Calculated properties

Sn3AuPd12 (P4/mmm, tetragonal) by MACE-MPA-0 (machine-learned potential) -> enthalpy of formation -0.40 eV/atom
AlHgCuSe3 (Cm, monoclinic) by LDA (remark: doubtful: it includes the strain energy of another functional's geometry) -> enthalpy of formation -0.45 eV/atom